Calculated properties

At the r²SCAN level, orthorhombic Ru3IrGa4 (Pmmm) shows an Im ε_inter at ħω = 3 eV of 12 and an Im ε_inter at ħω = 5 eV of 6.2.
At the r²SCAN level, monoclinic Ba2Pt6SnP (C2/m) shows an unscreened free-carrier plasma energy ħω_p of 3.50 eV, an unscreened plasma energy (minimum over polarisation directions) of 2.61 eV, a first (lowest) plasmon energy of 11.57 eV, a solar absorptivity of the opaque material of 46 %, a daylight transmittance of a 10 nm film of 26 % and a hyperbolic spectral bandwidth Δ(ħω) of 0.00 eV.
According to r2SCAN+U, NiSeO4 (Cmcm) has a density of states effective mass for electrons of 0.47 m_0, a conduction band effective density of states N_c at 300 K of 8.1e+18 per cm³, a ΔE to next CB (same spin) of 0.81 eV, a m_h of 2.2 m_0, a m_h* (DOS) of 2.6 m_0 and a 300 K effective density of valence-band states N_V of 1.1e+20 per cm³.
According to r²SCAN, monoclinic Y2AgGa2 (C2/m) has a spectral reflectance R(λ) at 450 nm of 40 %, a spectral reflectance R(λ) at 550 nm of 44 %, a spectral reflectance R(λ) at 633 nm of 53 % and a spectral reflectance R(λ) at 650 nm of 54 %.
At the r²SCAN level, orthorhombic Y2Rh3Al5 (Cmc21) shows a mean Bader charge on yttrium atoms of 1.63 e, a mean Bader charge on rhodium atoms of -3.21 e and a mean Bader charge on aluminum atoms of 1.27 e.
According to r²SCAN, monoclinic HfS2 (P21/m) has an electron effective mass m* of 0.44 m_0.
According to r²SCAN, tetragonal Ba2Mn2S5 (P4/mmm) has an elastic constant C11 of 86.8 GPa, an elastic constant C12 of 72.7 GPa, an elastic constant C13 of 29.4 GPa, an elastic constant C33 of 68.9 GPa, an elastic constant C44 of 18.3 GPa and an elastic constant C66 of 33.4 GPa.
According to HSE, triclinic LiMnO(AsO4) (P-1) has a calculated electronic band gap of 2.76 eV.
At the r2SCAN+U level, CrS2IO8 (C2/m) shows an average spin moment per Cr atom including induced moments of 3 Bohr magnetons.
At the HSE level, cubic Bi2MgSe4 (Fd-3m) shows a calculated smallest valence-to-conduction band separation at the same k-point of 2.38 eV, a calculated band gap in the presence of spin-orbit coupling of 1.37 eV and a calculated minimum direct band gap with spin-orbit coupling of 1.84 eV.
According to r2SCAN shifted to the HSE06 gap, rhombohedral Cd2ScSbO6 (R3) has a n(E ⊥ c) at 589 nm of 2.07 and a refractive index for 589 nm light polarised parallel to the c-axis of 2.02.
According to r²SCAN, orthorhombic Tm2Ni2Al (Immm) has a shortest Ni–Ni distance of 2.47 Å, a nearest-neighbour Ni–Al distance of 2.50 Å and a nearest-neighbour Tm–Ni distance of 2.80 Å.
According to r²SCAN, orthorhombic AgPtAuO4 (Imma) has an electron occupation of the 4d subshell per silver atom of 9.8, an occupied Ag 4d band centre relative to E_F of -2.51 eV, an electron occupation of the 5d subshell per platinum atom of 7.6, an occupied Pt 5d band centre relative to E_F of -4.17 eV, an electron occupation of the 5d subshell per gold atom of 8.9 and an occupied Au 5d band centre relative to E_F of -4.85 eV.
At the r2SCAN+rVV10 level, monoclinic Ba3La2YTe6 (C2/m) shows a ħω_p of 3.45 eV, a r.m.s. Fermi speed of 5.83 ×10⁵ m/s, a ρ·λ of 24.9 ×10⁻¹⁶ Ω m², a ħω_p,min of 3.24 eV, a highest plasma frequency ω_p in any direction of 3.56 eV and a resistivity–mean free path product along the best axis of 23.5 ×10⁻¹⁶ Ω m².
At the r2SCAN+rVV10 level, triclinic C17H17ClN2O3 (P-1) shows a m*_h (8° off [10−1]) of 3.8 m_0, a m*_h (6° off [1−11]) of 7.1 m_0 and a m*_h (23° off [111]) of 19 m_0.
At the r²SCAN level, Ca3Pd2Cu7 (R-3m) (remark: metallic, and in good metals electrons carry most of the heat) shows a Pugh's ductility index (B/G) of 2.61, a compressional wave velocity of 4.57 km s⁻¹, a transverse sound velocity of 2.30 km s⁻¹, a Debye sound velocity v_D of 2.58 km s⁻¹, a characteristic Debye temperature Θ of 303 K and an amorphous limit of the lattice thermal conductivity of 0.79 W m-1 K-1.
At the r2SCAN+U level, rhombohedral BaMn3(BO3)4 (R32) shows a total magnetic moment per atom of 0.55 μ_B/atom.
At the r²SCAN level, orthorhombic Ca2SiS4 (Pnma) shows a hole effective mass along the b axis of 1.0 m_0, a c-axis hole effective mass of 1.4 m_0 and an effective hole mass parallel to a of 24 m_0.
According to r2SCAN+U, orthorhombic MgTiO(BO3) (Pmc21) has a b-axis electron effective mass of 7.0 m_0 and an electron effective mass along a of 28 m_0.
According to r²SCAN, cubic CuCo5Te8 (F-43m) has an electron occupation of the 5p subshell per tellurium atom of 4.3 and an occupied Te 5p band centre relative to E_F of -3.58 eV.
According to r²SCAN, tetragonal SrMnRhP2 (I-4m2) has an electric field gradient V_zz at Sr of -2.01 ×10²¹ V/m², an EFG asymmetry parameter η at the Sr site of 0.00, a size of the Sr NMR quadrupolar coupling C_Q of 14.8 MHz, a highest nuclear quadrupole resonance frequency of strontium of 2.47 MHz, an electric field gradient V_zz at Mn of 1.57 ×10²¹ V/m² and an EFG asymmetry parameter η at the Mn site of 0.09.
According to r²SCAN, Mg2ZrIr2 (Cmmm) has a calculated electronic band gap of 0.00 eV.
At the r²SCAN level, trigonal Y3AsP2 (P-3m1) shows an electronic density of states at the Fermi level N(E_F) of 0.077 per eV per atom.
At the r2SCAN+rVV10 shifted to the HSE06 gap level, triclinic C7H7Cl2NO2S (P-1) shows a direct absorption edge (α = 1 μm⁻¹) of 4.55 eV, a calculated onset energy in excess of the band gap E_g of 0.05 eV, a direct absorption edge (α = 10 μm⁻¹) of 4.61 eV, a direct absorption coefficient at 589 nm of 0.00 per μm and an ideal solar conversion efficiency of a 0.5 micron thick PV cell without phonon-assisted absorption of 0.0 %.
At the r2SCAN+rVV10 level, triclinic C20H26FNO2 (P1) shows an electron effective mass m* of 11.00 m_0.
According to r²SCAN, monoclinic Gd3Al4AmO12 (Pm) has a magnetization of 0.056 T.
According to r²SCAN, Ba2ZnGe (P21/m) has an elastic constant C11 of 30.3 GPa, an elastic constant C12 of 16.0 GPa, an elastic constant C13 of 14.7 GPa, an elastic constant C22 of 48.0 GPa, an elastic constant C23 of 21.5 GPa and an elastic constant C33 of 40.2 GPa.
At the r²SCAN level, tetragonal UCoSiC (P4/nmm) shows an average Bader volume per U atom of 18.0 Å^3, an average Bader volume per Co atom of 13.1 Å^3, an average Bader volume per Si atom of 9.9 Å^3 and an average Bader volume per C atom of 14.0 Å^3.
According to r²SCAN, rhombohedral CaAg2Ga (R-3m) has a Re(ε) at 633 nm of -11 and a dielectric loss factor ε″ at 633 nm wavelength of 4.8.
At the r²SCAN level, Y2Mg3Cu9 (C222) shows a lightness (L*) of 83, a color coordinate a* of 6, a b* value of 9 and a CIE 1976 a,b chroma of 11.
At the r²SCAN level, Sc2Re3Si4 (P41212) shows a ħω_p of 1.58 eV, a r.m.s. Fermi speed of 2.51 ×10⁵ m/s, a ρ·λ of 53.0 ×10⁻¹⁶ Ω m², a ħω_p,min of 1.38 eV, a highest plasma frequency ω_p in any direction of 1.93 eV and a resistivity–mean free path product along the best axis of 42.0 ×10⁻¹⁶ Ω m².
According to r2SCAN+U, triclinic Sr16Co2Fe6Mo8O45 (P1) has a calculated electronic band gap of 0.37 eV.